Computed values

orthorhombic Fr₄AgBr₃ (Cmmm); HSE06; theoretical smallest direct gap 2.620 eV
monoclinic magnesium metavanadate (MgV₂O₆) (C2/m), ε_biax = -2.4% in the (010) plane, all other strains zero; rev-vdW-DF2; theoretical smallest direct gap 2.780 eV
MgSiO3 (Cmcm), on the lattice of MgGeO3; HLE17; theoretical smallest direct gap 4.369 eV [experiment: unstrained MgSiO3 (enstatite, Pbca): band gap = 8.8 eV (300 K, normal-incidence specular reflectance)]
trigonal Cd₂Zn₂SSe₃ (P3m1); HSE06; theoretical smallest direct gap 1.854 eV
monoclinic SrH₂PbO₂BrCl (Cm), under uniaxial strain of +1% in the [100] direction; r²SCANh; theoretical smallest direct gap 4.438 eV
Pb2Te5 (C2/m); HSE06; theoretical smallest direct gap 1.205 eV
monoclinic Hg₂Zn₂STe₃ (Pm), pressurized to 2 GPa; HSE06; theoretical smallest direct gap 0.382 eV
Sc2ZnO4 (R3m), at 12 GPa; RS-DDH; theoretical smallest direct gap 5.648 eV
rhombohedral Mg₂Cd₃S₄Se (R3m); N12-SX; theoretical smallest direct gap 2.278 eV
orthorhombic magnesium orthotitanate (Mg₂TiO₄) (Pbam); r²SCAN; theoretical smallest direct gap 3.013 eV
orthorhombic carbon disulfide (CS₂) (Cmce), pressurized to 1.5 GPa; LDA; theoretical smallest direct gap 1.743 eV
tetragonal CaMgSe₂ (P4/mmm); HSE06; theoretical smallest direct gap 2.275 eV
calcite CaCO3 (R-3c), at 7.5 GPa; SCAN; theoretical smallest direct gap 5.939 eV
LuBr2Cl (P1); GAM; theoretical smallest direct gap 4.489 eV
CdHg2SSe2 (Cmc21); r²SCANh; theoretical smallest direct gap 0.631 eV
rhombohedral BaB₂HfO₆ (R3̄), +2% strain along [112̄0], no Poisson relaxation; r²SCAN; theoretical smallest direct gap 5.222 eV